DFT results

When bis(ethylcyclopentadienyl)ruthenium adsorbed on Ru (0001), bare (1.01 nm² cell) is calculated with r2SCAN+rVV10 (remark: crowded by its periodic images; the adsorbed molecule has a nearly broken bond), the closest-contact distance r_min from adsorbate Ru to surface Ru is 2.46 Å, the nearest-neighbour distance from the molecule's C to surface Ru is 2.14 Å, the max. Δd/d0 of the molecule's Ru-C bonds on adsorption is 82 % and the Bader charge of the adsorbate is -0.47 e.